Calculated properties

surface reaction CoH(PF₃)₄_ads + H_ads → Co(PF₃)₄_ads + H₂_ads on Si-terminated CoSi₂(111)
functional: RPBE//rev-vdW-DF2
remark: probably too high; only an estimate, as no saddle converged
activation barrier with respect to the separately adsorbed reactants: 1.21 eV

WOCl₄* + AlH₂* → WOCl₃* + AlH₂Cl* on W(110)
functional: rev-vdW-DF2
remark: this method missed its lab check; close to its periodic image, so may depend on the cell's size; the barrier may be far too high, as the path may not begin at the reactant's lowest pose; only an estimate, as no saddle converged
activation barrier with respect to the separately adsorbed reactants: 0.66 eV

H₂* + Br* → HBr* + H* step on the Si-terminated (110) facet of Mo₃Si
functional: optB88-vdW//rev-vdW-DF2
remark: the same calculation in rev-vdW-DF2 missed its lab check; the top lies below the separated reactants or products
activation barrier with respect to the separately adsorbed reactants: 1.14 eV

the reaction Ru(C2H5)Cp(CO)2* + H* → Ru(C2H5)(CO)2* + CpH* on Ru(0001) precovered with 7.5 H per nm², 1.59 nm² cell
functional: RPBE//rev-vdW-DF2
remark: a lower path, on which other bonds change too, may exist; DFT didn't follow the whole path
activation barrier with respect to the separately adsorbed reactants: 1.72 eV

Al(N(CH₃)₂)2* + ScCl₃* → Al(N(CH₃)₂)2Cl* + ScCl₂* on the Al/Sc-terminated Al₃Sc(111) surface
functional: r²SCAN+rVV10//rev-vdW-DF2
remark: the same calculation in rev-vdW-DF2 missed its lab check
activation barrier with respect to the separately adsorbed reactants: 1.02 eV

reaction 2 NH2* → NH3* + NH* on N-terminated ε-TaN(10-11)
functional: optB88-vdW//rev-vdW-DF2
remark: the same calculation in rev-vdW-DF2 missed its lab check
activation barrier with respect to the separately adsorbed reactants: 1.38 eV

IrHCl₂* + H* -> IrCl₂* + H₂* on Ir (111)
functional: r²SCAN+rVV10//rev-vdW-DF2
remark: the same calculation in rev-vdW-DF2 missed its lab check; only an estimate, as no saddle converged
activation barrier with respect to the separately adsorbed reactants: 1.63 eV

Cl transfer from TiCpCl3* to Al(CH₃)₂* giving TiCpCl2* and Al(CH₃)₂Cl* on Al-terminated γ-TiAl(110)
functional: optB88-vdW//rev-vdW-DF2
remark: the same calculation in rev-vdW-DF2 missed its lab check; only an estimate, as no saddle converged; the top lies below the separated reactants or products
activation barrier with respect to the separately adsorbed reactants: -0.01 eV